Simulation summary

| Crystal | Symmetry | System | Theory | Remark | Result |
|---|---|---|---|---|---|
| gas-phase reaction SiH3CH3 → SiH2CH3 + H | - | - | r2SCAN-D4//PBE0-D3(BJ) | not checked against measurements | molar enthalpy of reaction at 298 K 369.2 kJ mol⁻¹ |
| Nb | Im-3m, cubic | vacancy-mediated zinc diffusion on the niobium sublattice, path: the lowest for long-range travel | RPBE | an unconfirmed saddle; the same calculation in PBEsol missed its lab check | migration volume (positive if pressure raises the barrier) 2.2 Å³; minimum ∂Em/∂ε_biax over orientations, (110) plane, tensile strain positive -55 meV/%; dE_m/dε for in-plane biaxial strain, (110) plane (ε > 0 in tension, max. over orientations) 32 meV/%; change in migration barrier per unit tensile strain, uniaxial stress along [100] -7 meV/% |
| gaseous ZnEt(NCO) | - | name: ethyl(isocyanato)zinc | ωB97X-D3(BJ) | - | centre-to-ligand Zn–C distance 1.931 angstrom; Zn–N separation 1.810 angstrom; angle between the Zn–C and Zn–N bonds 180 degrees |
| Ce-doped t-HfO2 (P42/nmc) at 6.25% of cation sites, with dopants filling successive neighbouring cation planes perpendicular to the polar-phase c axis | - | stress-free, Hf30Ce2O64 cell | DFT-PBEsol | not checked against measurements | ε∞ (mean) 5.37 |
| the gas-phase reaction MoH2Cp2 + C6H5OH → MoH(OC6H5)Cp2 + H2 | - | second reactant: a molecular model of a phenolic hydroxyl; surface modeled: an oxidised carbon mask, or a resist | ωB97M-V//ωB97X-D3(BJ) | not checked against measurements | singlet TS enthalpy relative to isolated reactants (T = 298 K) 170.5 kJ mol⁻¹ |
| Ru(CH2CHCH2)(CH2CHCH)* → Ru(CH2CHCH2)* + CH2CHCH* on Ru(0001) | - | - | r2SCAN+rVV10//rev-vdW-DF2 | the same calculation in rev-vdW-DF2 missed its lab check | Ea from the adsorbed reactant 0.58 eV |
| slab model of the orthorhombic Pca21 ZrO2 (011) surface (free-standing, 8 cation layers) | - | polar axis c, with 2 × (F⁻ added on the positive face and O replaced by F on the negative face) per 38 Å² cell | LDA on r2SCAN+rVV10 geometries | not checked against measurements | ΔE_bulk of the parent phase relative to the m-phase (P21/c) 40.1 meV per cation |
| OsF2⁻ formation by electron attachment to gas-phase OsOF2 with loss of a neutral oxygen atom | - | - | PBE0-D3(BJ)//ωB97X-D3(BJ) | not checked against measurements | thermochemical threshold at 0 K 3.12 eV |
| SiH3(NMe2) adsorbed on bare Pt(111) | - | coverage 0.94 per nm², reacted: split into SiC2H6N (on Pt) and 3 × H (on Pt), 3 Si-H bonds opened | r2SCAN+rVV10 | - | summed Bader charge over the original adsorbate atoms 1.53 e; Φ(with adsorbate) − Φ(without adsorbate) -1.26 eV |
| H-terminated Si(110) (one H per surface Si atom) | - | etch step (*Si)(*SiH)SiCl2 + Cl2(g) → (*SiH)SiCl3 + *SiCl (Cl2 breaking the Si-Si back bond; once the site has reacted with 1 HCl), 1.25 nm² cell | RPBE//r2SCAN+rVV10 | not checked against measurements | E_ads of the reactant (negative if bound) 0.14 eV; reaction energy ΔEr (product relative to isolated reactants) -3.74 eV |
| reaction AlH2(Me-amd)* → AlH(Me-amd)* + H* on Al/Sc-terminated Al3Sc(111) | - | Me-amd: N,N'-dimethylacetamidinate | harmonic transition-state theory on r2SCAN+rVV10//rev-vdW-DF2 | the same calculation in rev-vdW-DF2 missed its lab check on barriers; no saddle, as the path falls straight to the products | log10 of the reverse rate constant in s⁻¹ at 300 °C, per site at unit coverages 3.3; log10 of the reactive sticking coefficient at 300 °C 0.0 |
| barium-doped tetragonal ZrO2 (space group P42/nmc) with Ba on 3.12% of its cation sites and compensating vacancies on 1.56% of its O sites | - | clamped to the polar phase's (111) plane at -3% biaxial strain, in its own lowest orientation, one quasi-random Zr31BaO63 cell | r2SCAN+rVV10 | the tetragonal cell is distorted, and is tetragonal only on average | average Born effective charge of Ba 2.85 e; average Born effective charge of Zr 5.27 e; average Born effective charge of O -2.64 e |
| CH3N(CH2)CH2CH(CH3)O* ⟶ CH3CH(O)CH2N(CH2)CH2* + H* at the Ni-terminated (100) facet of δ-phase Ni2Si (lattice constants b < a < c) | - | - | optB88-vdW//rev-vdW-DF2 | the same calculation in rev-vdW-DF2 missed its lab check | Ea from the adsorbed reactant 0.76 eV |
| gas-phase dissociative electron attachment e⁻ + TeH(OSiMe3) → Te(OSiMe3)⁻ + H | - | - | r2SCAN-D4//ωB97X-D3(BJ) | not checked against measurements | thermochemical threshold at 0 K 0.60 eV |
| a-Si3N4 surface bearing 4.3 NH2 groups and 4.3 NH groups per nm² | - | SiCl4 adsorbed, 1.16 nm² cell | r2SCAN+rVV10 | includes a surface proton's move; one patch of a glass that a learned potential made; the slab has a lower form | Δμ per cell on adsorption (positive for positive end outward) -1.10 e Å; ZPE correction to E_ads 0.08 eV; ΔS_ads^harm at 250 °C, 1 bar -169 J/(mol K) |
| SiHBrI⁻ formation by electron attachment to gas-phase SiHBrI2 with loss of a neutral iodine atom | - | - | B2GP-PLYP-D3(BJ)//ωB97X-D3(BJ) | not checked against measurements | thermochemical threshold at 0 K 0.41 eV |
| bare W(110) slab | - | Mo(CO)6 adsorbed on a full inhibitor layer of 3-hexyne (bound by hexyne → C6H9* + ½ H2; 3.4 per nm²), less one molecule per cell,, 1.48 nm² cell | rev-vdW-DF2//r2SCAN+rVV10 | not checked against measurements; the adsorbed molecule has taken so much charge that it has all but reacted | energy of molecular adsorption, with negative values meaning bound -3.39 eV |
| AgBiO3 | R-3, rhombohedral | r2SCAN structure | DFT-PBEsol | - | average Fermi velocity 2.02 ×10⁵ m/s |
| Ta(CH3)3Cl2(ads) → Ta(CH2)(CH3)2Cl2(ads) + H(ads) on ε-TaN(10-11) (N termination) | - | - | optB88-vdW//rev-vdW-DF2 | the same calculation in rev-vdW-DF2 missed its lab check; it probably has a faster way to split | Ea from the adsorbed reactant 0.42 eV; ETS − E(gas-phase reactant) -3.09 eV |
| gas-phase dissociation GeMe3(SMe)⁺ → GeMe3 + SMe⁺ | - | - | ωB97M-V//ωB97X-D3(BJ) | not checked against measurements | D(0 K) 4.40 eV |
| pristine Pt(111) compared to a-SiO2 with a surface OH density of 4.1 per nm² | - | initial uptake of tricarbonyl(trimethylenemethane)ruthenium after the inhibitor acetylacetone (enol) (100 Pa; a full layer wherever it stays), precursor at 10 Pa | transition-state theory on rev-vdW-DF2//r2SCAN+rVV10 (no better than guessing on published processes) | this method missed its lab check on sticking probabilities; first steps on ideal surfaces, not a film's selectivity; one patch of a glass that a learned potential made; the reference surface relaxed to a lower form; the slab has a lower form; this approach missed its lab check on selectivity; uptake on Pt(111) may be too high | lg of the substrate-to-substrate uptake rate ratio, Pt(111) divided by SiO2, T = 150 °C -12.8 |
| an isolated pair of neutral Co and Zn atoms | - | lowest electronic state found, spin-unrestricted | scalar-relativistic r2SCAN | spin-contaminated, so the true ground state's may differ | number of excess majority-spin electrons at a distance of 0.8 Å 1; number of excess majority-spin electrons at a distance of 0.9 Å 1 |
| hydroxylated (101) surface of α-cristobalite SiO2, 4.9 OH nm⁻², all single silanols | - | reaction O-Co(C5H5)* + H2O → O-Co(OH)* + CpH (co-reactant's ligand exchange; following O-H* + CoCp2 → O-Co(C5H5)* + CpH; the grafted Co is bonded to one O and one OH of the surface), 1.63 nm² cell | r2SCAN+rVV10 | the reference surface isn't in its lowest form; the reference surface relaxed to a lower form | zero-point correction to ETS, with the separated reactants as the zero of energy -0.03 eV; difference in zero-point energy between the separated products and the separated reactants (products minus reactants) 0.02 eV |
| a-Ga-Zn-O (cation ratio Ga:Zn = 1:2) | - | O atom (neighbours Zn at 1.97 Å (which has 4 O), Zn at 2.03 Å (4 O), Zn at 2.04 Å (4 O), Zn at 2.14 Å (4 O); H at 2.28 Å; 2.28 Å from the defect) with the most spin in its sphere at interstitial H (charge 0; as H on metal; nearest metals Zn at 1.7 Å, Zn at 1.8 Å, Zn at 1.9 Å, Zn at 2.8 Å and Zn at 3.5 Å) | HSE06 on r2SCAN geometries | a learned potential made the glass; the structure isn't a minimum in HSE06; this form is never the stable one in HSE06 | l = 0 component of the spin population in the atom's PAW augmentation sphere 0.008 electrons; atomic p spin population (PAW sphere) 0.217 electrons |